Calculations on Pd at the Σ11 (113)[1-10] symmetric tilt grain boundary in fcc Rh (substituting for Rh 2.3 Å from the boundary plane, one solute atom per 0.84 nm²) with r²SCAN (remark: this method missed its lab check) yield an E$_{seg}$ vs. substitutional solute in bulk Rh (E$_{seg}$ < 0: segregation favored) of -0.02 eV.